First-principles data

SnPtS4 (P2/m, no. 10), freestanding sheet, 1 layer
functional: LDA
remark: doubtful: it includes the strain energy of another functional's geometry
formation enthalpy: -0.49 eV/atom

PtAuSn3Ge5 (P1, no. 1)
functional: PBE
remark: doubtful: it includes the strain energy of another functional's geometry
formation enthalpy: -0.04 eV/atom

C2Si (P3m1)
functional: PET-MAD-S 1.6 (machine-learned potential)
formation enthalpy: 0.21 eV/atom

Zr2Zn (I4/mmm)
functional: PET-MAD-S 1.6 (machine-learned potential)
formation enthalpy: -0.22 eV/atom